Calculated properties

[PBEsol on HSE06 geometries] monoclinic gallium oxide, S_O defect, charge +3, spin 1/2, on the O site with 3 Ga at a mean 1.91 Å, about C1 symmetry, nucleus: O with 1 S at 1.58 Å and 1 Ga at 2.02 Å, 1.58 Å from the atom with the most spin (remark: this charge is never the stable one): ¹⁷O hyperfine coupling (Axx + Ayy + Azz)/3 = -8.66 MHz, axial component of the ¹⁷O hyperfine tensor, (A∥ − A_iso)/2 = -27.6 MHz, ¹⁷O nuclear quadrupole coupling e²Qq/h = -8.59 MHz, N↑ − N↓ in the atom's Voronoi cell = 0.162 electrons
[DD-PBE0 on HSE06 geometries] monoclinic zirconia, Vac_O-Sr_Zr complex, charge +1, spin 1/2, on the O site with 3 Zr at a mean 2.09 Å, about C1 symmetry, nucleus: O with 3 Zr at 2.17 to 2.34 Å and 1 O at 2.24 Å, with the most spin (remark: this charge is never the stable one): ¹⁷O hyperfine coupling (Axx + Ayy + Azz)/3 = -39.0 MHz, axial component of the ¹⁷O hyperfine tensor, (A∥ − A_iso)/2 = -110 MHz, ¹⁷O nuclear quadrupole coupling e²Qq/h = -12.7 MHz, N↑ − N↓ in the atom's Voronoi cell = 0.721 electrons
[HSE06] alpha-alumina, F_O-F_O complex, charge +1, spin 1/2, about C2 symmetry, nucleus: O with 4 Al at 1.85 to 2.00 Å, 3.64 Å from the atom with the most spin (remark: this charge is never the stable one): ¹⁷O hyperfine coupling (Axx + Ayy + Azz)/3 = -13.2 MHz, axial component of the ¹⁷O hyperfine tensor, (A∥ − A_iso)/2 = -1.26 MHz, ¹⁷O nuclear quadrupole coupling e²Qq/h = 2.63 MHz, asymmetry of the EFG tensor = 0.55, N↑ − N↓ in the atom's Voronoi cell = 0.013 electrons, s-projected spin magnetization within the atom's PAW sphere = 0.001 electrons
[DD-PBE0 on HSE06 geometries] monoclinic HfO2 (P21/c), La on Hf's site next to S on O's site, charge 0, spin 1/2, on the O site with 3 Hf at a mean 2.08 Å, about C1 symmetry, nucleus: O with 3 Hf at 2.10 to 2.15 Å, 2.55 Å from the atom with the most spin (remark: this charge is never the stable one): ¹⁷O hyperfine coupling (Axx + Ayy + Azz)/3 = -10.4 MHz, axial component of the ¹⁷O hyperfine tensor, (A∥ − A_iso)/2 = -6.77 MHz, N↑ − N↓ in the atom's Voronoi cell = 0.041 electrons
[PBEsol on HSE06 geometries] ordered Hf0.5Zr0.5O2 (Pc, no. 7), W_Hf-Sc_Hf complex, polar orthorhombic phase, Hf and Zr in alternate (001) planes, charge 0, spin 1/2, about C1 symmetry, nucleus: O with 1 W at 1.96 Å, 2 Zr at 2.13 to 2.23 Å and 1 Sc at 2.49 Å, 1.96 Å from the atom with the most spin: ¹⁷O hyperfine coupling (Axx + Ayy + Azz)/3 = 2.29 MHz, axial component of the ¹⁷O hyperfine tensor, (A∥ − A_iso)/2 = -3.91 MHz, ¹⁷O nuclear quadrupole coupling e²Qq/h = -2.21 MHz, N↑ − N↓ in the atom's Voronoi cell = 0.027 electrons
[PBEsol on HSE06 geometries] MgO (Fm-3m), Re on Mg's site, charge +1, spin 1, about D4h symmetry, nucleus: O with 6 Mg at 2.07 to 2.12 Å, 4.69 Å from the atom with the most spin, mean of 16 alike: ¹⁷O hyperfine coupling (Axx + Ayy + Azz)/3 = -0.38 MHz, axial component of the ¹⁷O hyperfine tensor, (A∥ − A_iso)/2 = -0.19 MHz, ¹⁷O nuclear quadrupole coupling e²Qq/h = -0.10 MHz, N↑ − N↓ in the atom's Voronoi cell = 0.001 electrons
[DD-PBE0 on HSE06 geometries] HfSiO4 (I41/amd), Cu on Hf's site, charge 0, spin 3/2, about Cs symmetry, nucleus: O with 1 Si at 1.64 Å, 1 Cu at 2.02 Å and 1 Hf at 2.27 Å, 2.02 Å from the atom with the most spin (remark: a lower, rearranged state exists; the ground state is unsure): ¹⁷O hyperfine coupling (Axx + Ayy + Azz)/3 = -25.4 MHz, axial component of the ¹⁷O hyperfine tensor, (A∥ − A_iso)/2 = -5.18 MHz, ¹⁷O nuclear quadrupole coupling e²Qq/h = 5.18 MHz, N↑ − N↓ in the atom's Voronoi cell = 0.116 electrons